Computed values

## isolated system of one neutral chlorine atom and one neutral potassium atom, lowest electronic state found, head-on collision, vs. center-of-mass energy
scalar-relativistic LDA results
remark: not checked against measurements
r_min at 1000 eV: 0.4519 Å
r_min at 3000 eV: 0.292 Å

## yttrium-doped wurtzite Al0.75Sc0.25N (8.33% of cation sites), (0001) film, 0% biaxial strain, one Al32Sc12Y4N48 SQS, single-domain
DFT-LDA results
remark: not checked against measurements
elastic modulus C11: 290 GPa
elastic modulus C12: 156 GPa
elastic modulus C13: 135 GPa
elastic modulus C33: 208 GPa
elastic modulus C44: 94 GPa

## interstitial hydrogen near the interfaces of SiO2 on the polar basal faces of 4H-SiC, 0.3 Å into the amorphous SiO2 from interface 2, the C face, (000-1), of 4H-SiC against SiO2, bonded to 1 C + 1 Si at charge +1, bonded to 1 Si at charge -1
HISS results
remark: one site in one model; not converged with the cell's size; its depth differs with its charge; the same calculation in HSE06 missed its lab check
effective correlation energy U (negative for negative-U behavior), charge state 0: 0.56 eV

## isolated system of one neutral hydrogen atom and one neutral zinc atom, lowest electronic state located, positive if the negative end points away from Zn
scalar-relativistic r2SCAN results
μ(R = 1.2 Å): -0.27 D
μ(R = 1.3 Å): -0.09 D
μ(R = 1.4 Å): 0.10 D

## amorphous InGaZnO4 of low density (5.24 g/cm³), O atom (bonded to 1 In and 2 Zn; 2.68 Å from the defect) at an O vacancy holding two H (charge 0; as two H on metals; the missing O was bonded to 1 In, 1 Ga and 1 Zn; nearest metals Ga at 1.7 Å, Zn at 1.8 Å, In at 2.7 Å, Zn at 2.8 Å and In at 3.5 Å)
HSE06 on r2SCAN geometries results
remark: such values missed their lab check; a learned potential made the glass
NQCC C_Q for ¹⁷O: 5.07 MHz

## aqueous SiF3-OPO(OH)2 + HF reaction (Si–O cleavage, cluster model of phosphosilicate glass), explicit solvation by 3 further H2O, 1 mol dm⁻³ etchant, by an associative mechanism
r2SCAN-D4/SMD//B3LYP-D4 results
remark: this method missed its lab check
Gibbs free energy barrier at 25 °C (largest rise from the reactants or any preceding minimum): 36.4 kJ mol⁻¹
log10 of the Eyring rate constant per bond (s⁻¹) at 25 °C and 1 M etchant: 6.4

## amorphous 1:4:1 indium-gallium-zinc oxide, Ga atom (with a share of the trapped electrons; neighbours O at 1.89, 1.90 and 1.93 Å; nearest metal In at 2.61 Å; 1.55 Å from the defect) at an O vacancy (charge 0; the missing O was bonded to 1 In and 2 Ga; nearest metals In at 1.1 Å, Ga at 1.5 Å, Ga at 3.2 Å, Ga at 3.3 Å and Ga at 3.4 Å)
HSE06 ΔSCF on r2SCAN geometries results
remark: not checked against measurements; a learned potential made the glass; includes a lasting rearrangement of the glass
XPS chemical shift ΔEb of the Ga 2p level relative to its mean in the defect-free film: 0.15 eV

## SiHCl2(ads) → SiHCl(ads) + Cl(ads) on the Ru(0001) surface
rev-vdW-DF2 results
remark: not checked against measurements
surface reaction energy ΔE, each adsorbate in its own cell: -0.64 eV